Formula & Space group & Case & Functional & Remark & Harmonic average of the effective mass of holes over crystal directions [m0] \\
\hline
zinc-blende Si$_{0.5}$Ge$_{0.5}$ & F-43m, cubic & - & GFN1-xTB (tight binding) & - & 0.209 \\
Zn$_{6}$GaAl$_{3}$O$_{12}$ & Cm, monoclinic & - & DFT (r2SCAN) & - & 1.301 \\
Ge$_{6}$SSe$_{2}$Te$_{3}$ & C2/m, monoclinic & at a pressure of 1.5 GPa & DFT (PBE) & doubtful: the gap is so narrow that the bands may be inverted & 0.033 \\
SrAl$_{2}$ZrO$_{6}$ & I-42m, tetragonal & - & DFT (r2SCAN) & - & 1.009 \\